Simulation summary

At the GGA-PBEsol level, a slab model of the (001) surface of CaCrO3 (approximately 8 Å thick, with S on the outermost O sites) shows a net magnetization of 0.53 μ_B/atom.
According to vdW-DF3-opt1, a Ga_Pb center (site 2 of 2) in LiIrPb2O6 [R3] (1 out of 8) has an electronic density of states near the Fermi level (within about 0.4 eV) of 0.388 states/eV per atom.
At the HSE level, a (110) slab of RhCoZnSn [F-43m] (d_slab = 6.4 Å) (remark: doubtful) shows a WF of 4.46 eV.
According to HISS, a (100) slab of LaFeSi3 [I4mm] (d_slab = 8.3 Å) has an electronic density of states near the Fermi level (within about 0.2 eV) of 0.338 states/eV per atom.
At the DFT-LDA level, Pb substituting for Ge in chalcopyrite CdGeP2 [I-42d] (1 in 8) (remark: doubtful: it includes the strain energy of another functional's geometry) shows a substitution energy of 1.00 eV.
According to GGA-PBEsol, a Vac_O^{0} center (site 1 of 3) in BaRuCoO5 [C2/c] (32-atom host supercell, chemical potentials taken from the elemental phases) (remark: doubtful) has a formation enthalpy of 2.72 eV.
According to HSE, the (110) surface of Ba2Sr6Ca [C2/m] (10.8 Å film) has a theoretical energy band gap of 0.00 eV.
According to DFT-LDA, TiCr2O6 [P-31m] has a net magnetization of 0.44 μ_B/atom.
At the r2SCAN-L level, ZrTa4C3 [P63/mmc] shows an electronic density of states near the Fermi level (within about 0.4 eV) of 0.499 states/eV per atom.
According to PET-OMAD-S (machine-learned potential), a Cd_Zn center in CaZnAl [C2/m] (1 out of 12) has a substitution energy of 0.02 eV.
According to r²SCAN, a (110) slab of Rh3NiGa2 [P4/mmm] (d_slab = 8.4 Å) (remark: doubtful) has a spin polarisation near the Fermi level of -19.34 %.
At the MACE-MPA-0 (machine-learned potential) level, a (110) slab of Ti2NbSb [P4/mmm] (d_slab = 9.7 Å) shows a surface energy σ of 1.31 J m⁻².
According to r²SCAN, HfZr2Ti3N6 [P2/m] has a unit-cell parameter a of 5.418 Å, a unit-cell parameter b of 3.131 Å and a unit cell dimension c of 7.668 Å.
According to GGA-PBEsol, Mg3PdZn [C2/m] has a cell volume per atom of 17.3 A^3/atom.
At the optB88-vdW level, half-Heusler MnIrSn shows an electronic density of states near the Fermi level (within about 0.4 eV) of 0.872 states/eV per atom, a spin polarisation near the Fermi level of -34.81 % and a largest local spin magnetic moment μ_spin of 3.491 μ_B.
According to HISS, a (100) slab of YbAg2Si2 [I4/mmm] (d_slab = 6.2 Å) has an electronic density of states near the Fermi level (within about 0.2 eV) of 0.278 states/eV per atom.
At the r2SCAN+D3(BJ)-ATM level, the (010) surface of KCNSe [P21/c] (3.7 Å film) shows a CBM depth below vacuum of 1.21 eV.
At the vdW-DF-cx level, 2H-NbTe2 [P63/mmc] shows an electronic density of states near the Fermi level (within about 0.4 eV) of 0.783 states/eV per atom.
According to GGA-PBEsol, the (110) surface of Sr2RuH6 [Fm-3m] (8.0 Å film) has a surface energy σ of 0.78 J m⁻².
According to DFT-LDA, an I_S center (site 1 of 2) in 4Hb-TaS2 (1 out of 24) has an electronic density of states near the Fermi level (within about 0.4 eV) of 0.551 states/eV per atom.
At the MVS level, a (101) slab of Ta2Nb2Ru [I4/mmm] (d_slab = 9.4 Å) shows an electronic density of states near the Fermi level (within about 0.2 eV) of 0.660 states/eV per atom.
At the GGA-PBEsol level, a neutral Pd-on-Cu antisite in CoPd9Cu2 [P4/mmm] (48-atom cell, from the pure elements) (remark: not the ground state) shows a formation enthalpy of 0.15 eV.
At the WC level, stannite Cu2HgGeTe4 shows a formation energy per atom of -0.01 eV/atom.
According to HSE06+D3(BJ), AsSeCl [P3m1] has a theoretical minimum vertical band gap of 1.754 eV and a direction-averaged hole mass mh (harmonic mean) of 0.817 m_e.
According to HISS, a (010) slab of MnFe2Ni3 [Amm2] (d_slab = 6.9 Å) has a WF of 4.09 eV.
According to GGA-PBEsol, Ba2HgAsBi [Cmc21] has a lowest Γ-point phonon frequency excluding acoustic modes (imaginary reported as negative) of 32.76 1/cm.
According to GGA-PBEsol, a (100) slab of BeTl2SiTe4 [I-42m] (d_slab = 12.5 Å) has a surface energy σ of 0.20 J m⁻².
According to r2SCAN+rVV10, a (001) slab of NiAu [P4/nmm] (d_slab = 6.9 Å) has a WF of 5.03 eV.
According to rVV10, a Re_Hf center (10-fold site) in Hf3Te2 [I4/mmm] (1 out of 15) has a substitution energy of 0.43 eV.
According to GGA-PBEsol, a (001) slab of barite-type TlO4Cl (d_slab = 7.5 Å) has a surface energy σ of 0.07 J m⁻².
At the GGA-PBEsol level, NiAu2Sb6 [P-31m] shows a cell volume per atom of 24.2 A^3/atom.
At the r²SCAN level, Ba4Zn2As2BiSb [Pm] shows a cell volume per atom of 35.8 A^3/atom.